Simulation summary

According to LDA, K2Sn2Se5 (space group C2/c) (at 1.5 GPa) has a conduction-band effective mass of 0.39 m₀.

According to r²SCAN, InAgSi₂O₆ (space group I4̄2m) has a cell volume per atom of 9.2 Å3/atom.